1. Ni<sub>4</sub>Na<sub>3</sub>Se<sub>8</sub> (R-3m): r2SCAN+rVV10 density ρ 5.12 g/cm3, signed distance to the hull of all other phases (positive above) 46 meV per atom, energy of cohesion 3.56 eV per atom, DOS at the Fermi level 0.36 per eV per atom
2. PdTeCl (C2/m): r2SCAN+rVV10 density ρ 5.50 g/cm3, signed distance to the hull of all other phases (positive above) 67 meV per atom, energy of cohesion 3.27 eV per atom
3. TiBi<sub>2</sub>O<sub>5</sub> (Cmc2<sub>1</sub>): PBE density ρ 6.94 g/cm3, signed distance to the hull of all other phases (positive above) -15 meV per atom, energy of cohesion 5.17 eV per atom
4. Bi<sub>3</sub>Sr (Pm-3m): r2SCAN+rVV10 density ρ 9.39 g/cm3, energy of cohesion 2.91 eV per atom, DOS at the Fermi level 0.418 per eV per atom
5. PbCd<sub>3</sub>K<sub>2</sub>Sb<sub>4</sub> (Cm): r2SCAN density ρ 5.40 g/cm3, energy of cohesion 2.11 eV per atom, DOS at the Fermi level 0.20 per eV per atom
6. Mg<sub>3</sub>Gd (Pm-3m): r2SCAN density ρ 3.70 g/cm3, signed distance to the hull of all other phases (positive above) -34 meV per atom, energy of cohesion 2.41 eV per atom, DOS at the Fermi level 0.65 per eV per atom
7. PbS (Pm-3m): r2SCAN density ρ 8.26 g/cm3, signed distance to the hull of all other phases (positive above) 265 meV per atom, energy of cohesion 3.29 eV per atom, DOS at the Fermi level 0.18 per eV per atom [observed: PbS (Fm-3m): density = 7.5 g/cm³ (300 K), cohesive energy = 570 kJ/mol (heats of formation)]
8. Cr<sub>4</sub>Tl<sub>3</sub>O<sub>12</sub> (R3): r2SCAN+U density ρ 5.44 g/cm3, signed distance to the hull of all other phases (positive above) 46 meV per atom
9. Cs<sub>3</sub>Fe<sub>4</sub>P<sub>4</sub>O<sub>16</sub> (P1): r2SCAN density ρ 3.59 g/cm3, signed distance to the hull of all other phases (positive above) 12 meV per atom, energy of cohesion 5.13 eV per atom, DOS at the Fermi level 0.50 per eV per atom
10. ZrAl<sub>2</sub>ZnN<sub>4</sub> (P6<sub>3</sub>mc): r2SCAN density ρ 4.87 g/cm3, signed distance to the hull of all other phases (positive above) 25 meV per atom, energy of cohesion 5.54 eV per atom
11. Ru<sub>2</sub>SrAs<sub>2</sub> (I4/mmm): r2SCAN+rVV10 density ρ 7.48 g/cm3, signed distance to the hull of all other phases (positive above) -105 meV per atom, energy of cohesion 5.05 eV per atom, DOS at the Fermi level 0.31 per eV per atom
12. cubic pyrochlore silver metaantimonate: r2SCAN+rVV10 density ρ 6.85 g/cm3, signed distance to the hull of all other phases (positive above) -49 meV per atom, energy of cohesion 4.10 eV per atom
13. β-Al2TiO5 (Cmcm): r2SCAN density ρ 3.72 g/cm3, signed distance to the hull of all other phases (positive above) 22 meV per atom, energy of cohesion 6.55 eV per atom [observed: density = 3.67 g/cm³ (orthorhombic, 298 K)]
14. Bi<sub>4</sub>OSe<sub>2</sub> (R-3m): r2SCAN+rVV10 density ρ 8.78 g/cm3, signed distance to the hull of all other phases (positive above) 172 meV per atom, energy of cohesion 3.02 eV per atom, DOS at the Fermi level 0.17 per eV per atom
15. U<sub>3</sub>Na<sub>2</sub>F<sub>12</sub> (P3): PBEsol density ρ 6.88 g/cm3, DOS at the Fermi level 0.95 per eV per atom
16. ferric fluoride (FeF<sub>3</sub>) (P4/mbm): r2SCAN+U density ρ 3.38 g/cm3, signed distance to the hull of all other phases (positive above) 6 meV per atom [observed: FeF3 (R-3c): density = 3.52 g/cm³ (293 K)]
17. Sr<sub>2</sub>Li<sub>2</sub>BN<sub>3</sub> (R-3m): r2SCAN+rVV10 density ρ 3.54 g/cm3, energy of cohesion 4.42 eV per atom
18. NiMnNdGe<sub>2</sub> (P4<sub>2</sub>/mmc): r2SCAN density ρ 7.55 g/cm3, signed distance to the hull of all other phases (positive above) 19 meV per atom, DOS at the Fermi level 0.43 per eV per atom
19. OsNbB (Pmma): PBE density ρ 13.09 g/cm3, signed distance to the hull of all other phases (positive above) 22 meV per atom, energy of cohesion 7.73 eV per atom, DOS at the Fermi level 0.52 per eV per atom
20. TiVO3 (Pnma): PBE density ρ 5.45 g/cm3, signed distance to the hull of all other phases (positive above) 189 meV per atom, energy of cohesion 6.45 eV per atom, DOS at the Fermi level 0.59 per eV per atom
21. V<sub>2</sub>Rb<sub>2</sub>HCl<sub>5</sub> (Amm2): r2SCAN+U+rVV10 density ρ 3.13 g/cm3, signed distance to the hull of all other phases (positive above) 23 meV per atom
22. lanthanum metaborate (LaB<sub>3</sub>O<sub>6</sub>) (P6<sub>3</sub>), NM calculation: PBE density ρ 4.78 g/cm3, energy of cohesion 6.79 eV per atom [observed: LaB3O6 (C2/c): density = 4.2 g/cm³ (single crystal, X-ray density, X-ray diffraction)]
23. β-Sr<sub>2</sub>GeN<sub>2</sub>: r2SCAN density ρ 4.87 g/cm3, signed distance to the hull of all other phases (positive above) 7 meV per atom, energy of cohesion 4.22 eV per atom, DOS at the Fermi level 0.05 per eV per atom
24. β-zirconium chloronitride: r2SCAN+D3 density ρ 4.51 g/cm3, signed distance to the hull of all other phases (positive above) -189 meV per atom